Calculated properties

## La2Ni4ScTh (space group Pm)
r²SCAN results
modulus of rigidity (G): 22 GPa
Young's modulus: 61 GPa

## CHf2N (space group I4_1/amd)
r²SCAN results
modulus of rigidity (G): 205 GPa
Young's modulus: 487 GPa